{"compound": "orthorhombic GeNiPdSi (110) surface", "space_group": "No. 25", "system": "t_film = 7.0 Å", "method": "GGA-PBEsol", "average DOS within approximately ±0.2 eV of the Fermi level [states/eV per atom]": 0.339}
{"compound": "Hg2Zn3S4Se", "space_group": "R3m", "system": "(11-20) surface, 5.9 Å film", "method": "PET-MAD-S 1.6 (machine-learned potential)", "surface energy [J/m2]": 0.35}
{"compound": "trigonal Co₂Fe", "space_group": "No. 164", "method": "DFT-LDA", "average DOS within approximately ±0.2 eV of the Fermi level [states/eV per atom]": 1.583, "mean Fermi speed [10⁵ m/s]": 2.415, "spin polarization ratio near the Fermi energy [%]": -15.27, "largest local magnetic moment (spin contribution) [μ_B]": 1.919}
{"compound": "rhombohedral CdS₄TeZn₄", "space_group": "No. 160", "method": "GGA-PBE", "Voigt–Reuss–Hill shear modulus [GPa]": 25.45, "Young's modulus (Voigt–Reuss–Hill average) [GPa]": 66.61, "elastic stiffness constant C11 [GPa]": 91.91, "elastic stiffness constant C12 [GPa]": 42.57, "elastic stiffness constant C13 [GPa]": 35.03, "elastic stiffness constant C33 [GPa]": 113.2}
{"compound": "Zintl phase NaTl (001) surface", "system": "t_film = 9.6 Å", "method": "PET-OMat-S (machine-learned potential)", "surface energy [J/m2]": 0.31}
{"compound": "Ta2NbGe6", "space_group": "C222", "system": "(001) surface, 20.3 Å film", "method": "SCAN", "average DOS within approximately ±0.2 eV of the Fermi level [states/eV per atom]": 0.551}
{"compound": "orthorhombic Fe₃Mn", "space_group": "No. 65", "method": "MEAM (force field)", "remark": "without LO-TO splitting", "highest-frequency Γ mode without LO–TO splitting [cm^-1]": 272}
{"compound": "WC-type CMo (11-20) surface", "system": "t_film = 7.2 Å", "method": "r²SCAN", "remark": "doubtful: it includes the strain energy of another functional's geometry", "surface energy [J/m2]": 3.55}